Simulation summary

## monoclinic hafnia in No. 14, Si–Si complex (Si_Hf–Si_Hf), charge +1, spin 1/2, about C1 symmetry, nucleus: O with 3 Hf at 2.02 to 2.17 Å, 4.8 Å from the atom with the most spin
DD-PBE0 on HSE06 geometries results
¹⁷O isotropic hyperfine coupling constant: -4.01 MHz
anisotropic part b of the ¹⁷O hyperfine interaction (A∥ = a_iso + 2b): -3.64 MHz
spin density integrated over the atom's Voronoi cell: 0.020 electrons